formula  case  theory  remark  result
free-standing (100) slab of tetragonal (P42/nmc) ZrO<sub>2</sub> with 7 cation layers  indexing cell: 3.6 × 3.6 × 5.2 Å, adsorbates: none  one-shot HSE06 on r2SCAN+rVV10 orbitals and geometries  this method missed its lab check; the k-mesh can miss a band edge  IP (bulk VBM, average of both sides) 6.85 eV
substrate-free Hf<sub>0.5</sub>Zr<sub>0.5</sub>O<sub>2</sub> film with a thickness of 8 cation layers, cut parallel to the (101) plane of the polar Pca21 crystal  bare slab strained biaxially to +1.5%, with c as the polar axis and Hf planes alternating with Zr planes  r2SCAN+rVV10  not checked against measurements; it may have no barrier to the lower form; only metastable; the k-mesh can miss a band edge  ionisation potential at the positive polar surface 5.04 eV; ionisation energy I of the surface with negative bound charge 6.68 eV; electron affinity χ of the positively poled surface 1.85 eV; electron affinity (negative polarization face) 3.49 eV; computed band gap (counting any surface states) 3.2 eV
free-standing (111) slab of nonpolar orthorhombic (Pbcn) HfO<sub>2</sub> with 5 cation layers  indexing cell: 4.9 × 5.7 × 5.2 Å, adsorbates: none  r2SCAN+rVV10  not checked against measurements; the k-mesh can miss a band edge  ionisation energy (mean of both faces) 7.04 eV; mean electron affinity of the two faces 2.48 eV; computed band gap (counting any surface states) 4.6 eV